Computed values

Task: estimate the r2SCAN molecular dynamics result for one impact of a neutral 25 eV Ar atom on hydroxylated monoclinic HfO2(-111), with 2.3 terminal OH and 2.3 bridging OH per nm², after adding 3.1 HF per nm² (θ = 0° from the surface normal, impact parameter b = 0.31 Å (Hf, depth 2.1 Å) and 1.68 Å (O, depth 1.6 Å), T_slab = 0 K, depth = 0 at the topmost host atom, negative above) (remark: one trajectory, not a mean).
Answer: kinetic energy of the projectile at t = 39.6 fs 10.22 eV, kinetic energy of the projectile at t = 48.6 fs 11.71 eV, kinetic energy of the projectile at t = 57.6 fs 11.81 eV, kinetic energy of the projectile at t = 66.6 fs 11.82 eV, kinetic energy of the projectile at t = 75.6 fs 11.85 eV and kinetic energy of the projectile at t = 84.6 fs 11.87 eV

Q: What does r2SCAN molecular dynamics give for one impact of a neutral 25 eV He atom on adsorbate-free W(100) (projectile launched perpendicular to the surface, aimed to miss one top-layer tungsten atom by 1.81 Å and another by 1.89 Å, 0 K target, depths taken from the highest host atom, negative above it) (remark: the total energy wasn't well conserved; one trajectory, not a mean)?
A: The kinetic energy of the projectile at t = 169.1 fs is 7.15 eV.

Q: What does r2SCAN molecular dynamics give for one impact of a neutral 25 eV Ar atom on Si(111) with a monolayer of Cl in on-top sites (one per top-layer Si) (normal incidence aimed 1.72 Å from Cl and 1.72 Å from Si, the first 2.1 Å above the top and the second at the top, slab at 0 K, host's highest atom as depth zero with negative values above it) (remark: one trajectory, not a mean)?
A: The kinetic energy of the projectile at t = 1.2 fs is 25.02 eV, the kinetic energy of the projectile at t = 7.1 fs is 24.96 eV, the kinetic energy of the projectile at t = 13 fs is 24.38 eV, the kinetic energy of the projectile at t = 19.1 fs is 21.99 eV, the kinetic energy of the projectile at t = 25.7 fs is 17.87 eV and the kinetic energy of the projectile at t = 32.9 fs is 15.55 eV.

Task: estimate the r2SCAN molecular dynamics result for one impact of a neutral 15 eV Ar atom on uncovered GaN(10-10) substrate (normal incidence, on a line 1.79 Å from N at the top and 1.80 Å from Ga 0.3 Å below the top, slab at 0 K, depth measured down from the highest host atom, negative above it) (remark: one trajectory, not a mean).
Answer: kinetic energy of the projectile at t = 63.2 fs 1.53 eV, kinetic energy of the projectile at t = 79.8 fs 3.57 eV, kinetic energy of the projectile at t = 93.9 fs 4.13 eV, kinetic energy of the projectile at t = 107.9 fs 4.23 eV and kinetic energy of the projectile at t = 121.9 fs 4.23 eV

Task: estimate the r2SCAN molecular dynamics result for one impact of a neutral 5 eV Cl atom on bare (0001) surface of β-Si3N4 in a reconstructed form (impacting along the normal, in-plane distances 1.78 Å from N (0.8 Å below the top) and 0.46 Å from Si (1.9 Å below the top), at 0 K, when the force on the projectile peaks) (remark: the total energy wasn't well conserved; one trajectory, not a mean).
Answer: kinetic energy E_kin of the bombarding particle 0.86 eV

Q: What does r2SCAN molecular dynamics give for one impact of a neutral 25 eV Ar atom on bare a-Al2O3 surface (0° incidence, aimed 0.1 Å from the midpoint of the widest opening between the uppermost atoms, line of flight 0.60 Å from an O atom lying 1.6 Å beneath the top and 1.78 Å from an Al atom lying 1.7 Å beneath the top, T_slab = 0 K, depths below the topmost host atom (negative above)) (remark: the total energy wasn't well conserved; one trajectory, not a mean; a learned potential made the glass)?
A: The kinetic energy of the projectile at t = 1.2 fs is 25.03 eV, the kinetic energy of the projectile at t = 7.1 fs is 24.86 eV, the kinetic energy of the projectile at t = 13.1 fs is 23.13 eV, the kinetic energy of the projectile at t = 19.6 fs is 14.85 eV, the kinetic energy of the projectile at t = 21.2 fs is 12.46 eV and the kinetic energy of the projectile at t = 29.7 fs is 5.91 eV.

Q: What does r2SCAN molecular dynamics give for one impact of a neutral 25 eV H atom on bare a-InGaZnO4 surface (normal impact, aimed 0.1 Å from the top In atom, perpendicular distances of the path 1.69 Å to O level with the top and 0.10 Å to In 1.2 Å below the top, slab temperature 0 K, depth zero at the host's highest atom, positive into the slab, negative above) (remark: the pseudopotentials make the closest collision's repulsion too high; one trajectory, not a mean; a learned potential made the glass)?
A: The kinetic energy of the projectile at t = 5.4 fs is 20.63 eV, the kinetic energy of the projectile at t = 6.4 fs is 24.13 eV, the kinetic energy of the projectile at t = 7.3 fs is 24.24 eV and the kinetic energy of the projectile at t = 8.2 fs is 24.19 eV.